Formula, Space group, System, Functional, Remark, Wavenumber of the lowest-lying optical phonon at the Brillouin zone centre (negative if imaginary) [cm^-1]
SnSi6C, Pm, -0.75% biaxial strain in the (100) plane, DFT-r2SCAN, doubtful, 12.26
GaInS₂, "I4/mcm, No. 140", -, DFT-HSE06, -, 46.09
As₄Au₂Ba₃Zn₂, "P3̄m1, No. 164", "+3% strain along the [11̄00] axis, no transverse cell relaxation", DFT-PBEsol, -, 31.53
AgAlTe₂, "P4̄m2, No. 115", -, DFT-HSE06, -, 46.17